First-principles data

compound	symmetry	functional	result
YAg2Zn3	P6/mmm	r²SCAN	imaginary part of the interband dielectric function at 0.5 eV 134; imaginary part of the interband dielectric function at 0.75 eV 46; imaginary part of the interband dielectric function at 1 eV 22; imaginary part of the interband dielectric function at 1.25 eV 15; imaginary part of the interband dielectric function at 1.5 eV 14; imaginary part of the interband dielectric function at 2 eV 8.9
Mg2Rh3Al5	C2/c	r²SCAN	imaginary part of the interband dielectric function at 0.5 eV 85; imaginary part of the interband dielectric function at 0.75 eV 55; imaginary part of the interband dielectric function at 1 eV 37; imaginary part of the interband dielectric function at 1.25 eV 28; imaginary part of the interband dielectric function at 1.5 eV 22; imaginary part of the interband dielectric function at 2 eV 18
HfRh5Al4	P4/mmm	r²SCAN	imaginary part of the interband dielectric function at 0.5 eV 36; imaginary part of the interband dielectric function at 0.75 eV 24; imaginary part of the interband dielectric function at 1 eV 24; imaginary part of the interband dielectric function at 1.25 eV 31; imaginary part of the interband dielectric function at 1.5 eV 26; imaginary part of the interband dielectric function at 2 eV 16
Ca3Sc2ZrAs6	C2/m	r²SCAN	imaginary part of the interband dielectric function at 0.5 eV 11; imaginary part of the interband dielectric function at 0.75 eV 20; imaginary part of the interband dielectric function at 1 eV 12; imaginary part of the interband dielectric function at 1.25 eV 8.8; imaginary part of the interband dielectric function at 1.5 eV 13; imaginary part of the interband dielectric function at 2 eV 10
BaAgAl6	P4/mmm	r²SCAN	imaginary part of the interband dielectric function at 0.5 eV 56; imaginary part of the interband dielectric function at 0.75 eV 32; imaginary part of the interband dielectric function at 1 eV 24; imaginary part of the interband dielectric function at 1.25 eV 25; imaginary part of the interband dielectric function at 1.5 eV 19; imaginary part of the interband dielectric function at 2 eV 26
Ca2TiIr4Si3	P-4m2	r²SCAN	imaginary part of the interband dielectric function at 0.5 eV 33; imaginary part of the interband dielectric function at 0.75 eV 25; imaginary part of the interband dielectric function at 1 eV 22; imaginary part of the interband dielectric function at 1.25 eV 20; imaginary part of the interband dielectric function at 1.5 eV 25; imaginary part of the interband dielectric function at 2 eV 17
LaCu4Ga6	P-6m2	r²SCAN	imaginary part of the interband dielectric function at 3 eV 14; imaginary part of the interband dielectric function at 5 eV 7.4
HfWCr4	F-43m	r²SCAN	imaginary part of the interband dielectric function at 3 eV 23; imaginary part of the interband dielectric function at 5 eV 10
ZnIn2Ga9	P4/mmm	r²SCAN	imaginary part of the interband dielectric function at 0.5 eV 228; imaginary part of the interband dielectric function at 0.75 eV 117; imaginary part of the interband dielectric function at 1 eV 68; imaginary part of the interband dielectric function at 1.25 eV 57; imaginary part of the interband dielectric function at 1.5 eV 40; imaginary part of the interband dielectric function at 2 eV 25
AmZnSbO	P4/nmm	r²SCAN	imaginary part of the interband dielectric function at 3 eV 7.6; imaginary part of the interband dielectric function at 5 eV 8.6
PdAu	Pm-3m	r²SCAN	imaginary part of the interband dielectric function at 3 eV 9.4; imaginary part of the interband dielectric function at 5 eV 4.5
Zr5Pb3S	P63/mcm	r²SCAN	imaginary part of the interband dielectric function at 0.5 eV 56; imaginary part of the interband dielectric function at 0.75 eV 40; imaginary part of the interband dielectric function at 1 eV 23; imaginary part of the interband dielectric function at 1.25 eV 22; imaginary part of the interband dielectric function at 1.5 eV 22; imaginary part of the interband dielectric function at 2 eV 18